Computed values

| compound | symmetry | theory | net magnetization [μ_B/atom] |
|---|---|---|---|
| Ca2TiO4 | I4/mmm | r2SCAN+rVV10 | 0.00 |
| TiSnO₃ | I4/m | r2SCAN+U | 0.00 |
| CaPbFeAlO₅ | P2₁2₁2₁ | r2SCAN+U | 0.00 |
| Cs₄BaSrTh₂O₈ | C2/m | DFT-r2SCAN | 0.00 |
| CoSnIrTe2S | P21 | r2SCAN+rVV10 | 0.00 |
| K7Nb8O24 | R3m | DFT-r2SCAN | 0.00 |
| PaCo₃B₂ | P6/mmm | DFT-r2SCAN | 0.12 |
| Ti₇Hg₃C₆ | P3̄m1 | DFT-r2SCAN | 0.00 |